Computed values

Task: estimate the DFT-r2SCAN result for a (010)-oriented surface of Hf1 Ir1 Zn1 in Cmcm, #63.
Answer: surface energy 1.81 J/m2

Q: What does DFT-PBEsol give for a (112)-oriented surface of Ag5 Ga1 In12 Zr30 in I422, #97?
A: The surface energy is 1.66 J/m2.

Task: estimate the DFT-r2SCAN result for a (11-23)-oriented surface of B82 Ni2In (spin-restricted).
Answer: surface energy 1.31 J/m2

Q: What does DFT-r2SCAN give for a (101)-oriented surface of Ag1 Cu1 S4 Si1 Zn1 in I-4, #82?
A: The surface energy is 0.42 J/m2.